Simulation summary

rev-vdW-DF2 predicts that Br in place of one Nb atom 0.7 Å below the Si-terminated NbSi2(10-12) surface (Br relaxes off the site) (remark: a host atom moved far off its site) has a height of Br above the clean surface's top atoms of 0.82 Å, a displacement of Br from the lattice site of 1.93 Å, a distance from Br to the nearest Si of 2.56 Å, a distance from Br to the nearest Nb of 2.87 Å, a Bader charge of Br of -0.51 e and a largest displacement of a host atom of 1.34 Å.

rev-vdW-DF2 predicts that Br_Nb in Nb(110) (site depth 2.2 Å) has a height of Br above the clean surface's top atoms of -2.60 Å, a displacement of Br from the lattice site of 0.36 Å, a distance from Br to the nearest Nb of 2.64 Å, a Bader charge of Br of -0.80 e and a largest displacement of a host atom of 0.18 Å.